DFT results

compound  symmetry  case  method  result
CdNiSeTe  Cm  -  DFT (PBE)  calculated band-gap energy 0.00 eV
ordered GeS0.5Se0.5  -  free-standing 2D crystal, biaxial strain ε_∥ = +1.2%  DFT (LDA)  calculated E_g (direct) 1.407 eV